Calculated properties

short-circuited Mo(110)/ZrO2(001)/Mo(110) capacitor with a polar Pca2_1 film, 8 cation planes thick, bcc Mo strained to fit the film, abrupt single-domain model, polarization counted from cubic fluorite, with 1/2 H added for each outermost cation at its top interface, polarized toward the top interface; r2SCAN+rVV10 (remark: the same calculation in HSE06 missed its lab check); electron barrier (interface that the polarization points away from) 1.42 eV; electron barrier (interface that the polarization points toward) 1.32 eV; hole barrier (interface that the polarization points away from) 3.00 eV; hole barrier (interface that the polarization points toward) 3.10 eV
dissociation of adsorbed HCHO into adsorbed HCO and H on CH2CHCHCH2-precovered Ru(0001) (2.0 CH2CHCHCH2 per nm²), in-plane cell area 1.02 nm²; RPBE//rev-vdW-DF2; activation barrier from the adsorbed reactant 0.25 eV; energy of the transition state less that on the clean surface, both relative to the gas 0.13 eV